DFT results

Formula, System, Theory, Remark, Transition level above valence band of amorphous In3GaZn2O8 (-1/-3) [eV]
an In vacancy near the interface of amorphous HfO2 on amorphous In3GaZn2O8, 3.2 Å into the amorphous In3GaZn2O8 from interface 1, DFT-r2SCAN, one site in one model; the glass itself may hold the carrier; the same calculation in HSE06 missed its lab check, 0.78